Simulation summary

Q: What does PW91 give for HfNb2N3 (P-3m1)?
A: The formation energy is -1.3 eV atom⁻¹.

Task: estimate the PBE+U result for NaLuVO4 (Pbcm).
Answer: formation energy -3.0 eV atom⁻¹

Q: What does PET-OMat-S (machine-learned potential) give for ZrPtSi4 (Amm2) (remark: doubtful: it relaxed to a cell whose proportions differ from the given one's by over 8%)?
A: The formation energy is -0.3 eV atom⁻¹.

Task: estimate the PET-OMat-S (machine-learned potential) result for AgPt7 (Fm-3m).
Answer: formation energy 0.0 eV atom⁻¹

Task: estimate the r2SCAN result for TaV3O8 (Amm2) (remark: doubtful: it includes the strain energy of another functional's geometry).
Answer: formation energy -2.7 eV atom⁻¹

Q: What does PBEsol give for Sb2WSe6 (Aea2)?
A: The formation energy is -0.1 eV atom⁻¹.

Task: estimate the PBE+D3(BJ) result for WSTe (R3m).
Answer: formation energy -0.5 eV atom⁻¹

Task: estimate the PBE result for BaSr2Pb3O9 (P4/mmm).
Answer: formation energy -1.6 eV atom⁻¹

Q: What does r2SCAN give for Pd3Li3Al2 (Pmm2) (remark: doubtful: it includes the strain energy of another functional's geometry)?
A: The formation energy is -0.5 eV atom⁻¹.

Q: What does PBEsol give for In2GaAlSb4 (Cm) (remark: doubtful: it includes the strain energy of another functional's geometry)?
A: The formation energy is -0.1 eV atom⁻¹.

Task: estimate the SevenNet-l3i5 (machine-learned potential) result for YInAl6O12 (P1).
Answer: formation energy -2.8 eV atom⁻¹

Task: estimate the TPSS result for Zn3Ga2O6 (R3m) (remark: doubtful: it includes the strain energy of another functional's geometry).
Answer: formation energy -1.6 eV atom⁻¹